First-principles data

Al(CH3)3 adsorbed on (110)-oriented, Al/Ni-terminated NiAl after prior adsorption of 7.5 Cl atoms per nm², in-plane cell area 0.94 nm² by optB88-vdW//rev-vdW-DF2 (remark: a rough estimate, and no saddle) -> E_pen through the adlayer (relative to the gas phase) 0.13 eV
a regular Si-O bond near the interface of SiO2 on Si0.75Ge0.25(001) strained to Si, 0.8 Å into the amorphous SiO2 from interface 1, total charge 0, reaction: Si-O + H2 → Si-H + H-O by r²SCAN+rVV10 (remark: one path at one site in one model; not checked against measurements) -> initial-state energy on the reaction path, measured from the bare neutral site and isolated H2 -0.12 eV, apparent reaction barrier measured from the isolated neutral site and gaseous H2 2.95 eV, energy of the final state with respect to the neutral site plus free H2 2.26 eV
Ru(EtCp)(dmpd) adsorbed on Ru(0001), dmpd: 2,4-dimethylpentadienyl by r²SCAN+rVV10//rev-vdW-DF2 (remark: the same calculation in rev-vdW-DF2 missed its lab check; an adsorbed state has a lower form, perhaps behind a barrier) -> adsorption energy E_ads (negative = bound) -1.93 eV, formation energy referenced to solid Ru and gas-phase CH4 and H2 13.86 eV
chlorine transfer from adsorbed SiBr2Cl to the Si-terminated TiSi(210) surface (b < c < a setting) to form adsorbed SiBr2 by optB88-vdW//rev-vdW-DF2 (remark: not checked against measurements) -> ΔE_rxn (species adsorbed separately) -0.19 eV
oxidative addition MoBr4(g) + NH3(g) → MoH(NH2)Br4(g) by CCSD(T)//ωB97X-D3(BJ) (remark: the same calculation in ωB97M-V missed its lab check on activation energies; its basis overbinds saddles with such heavy atoms, so the barrier is probably too low) -> enthalpy of activation at 298 K (singlet pathway, from separated reactants) 140.2 kJ/mol
amorphous In-Zn oxide (In:Zn = 1:3), Zn atom (bonded to 4 O; 3.52 Å from the defect) at an O vacancy holding one H (charge +1; as H on metal; the missing O was bonded to 1 In and 3 Zn; nearest metals Zn at 1.9 Å, Zn at 2.0 Å, In at 2.3 Å, Zn at 2.4 Å and Zn at 3.1 Å) by LAK on r²SCAN geometries (remark: such values missed their lab check; a learned potential made the glass) -> C_Q (e²qQ/h) of ⁶⁷Zn 21.4 MHz
CH3(ads) on Si0.5Ge0.5(100)-(2×1)-H, with two H per dimer, one on each atom, coverage 0.82 per nm², reacted: CH4 (with H from the surface, unbound) by r²SCAN+rVV10 (remark: not checked against measurements; one random arrangement of the alloy; other products may be lower) -> reactive adsorption energy E_ads vs. gas-phase adsorbate (more negative = stronger binding) -1.61 eV
TiO2 in the rutile structure with Ti partially replaced by Y and Ta (1 and 1, respectively, in 8 formula units), energetically most favorable arrangement found, stress-free monoclinic cell (Cm), referred to ideal rutile axes with a ≤ b by LDA (remark: the same calculation in PBEsol on the r2SCAN+rVV10 structure missed its lab check) -> ion-clamped dielectric constant in the a direction 6.35, ion-clamped dielectric constant along b 6.35, optical permittivity ε_∞ along c 7.36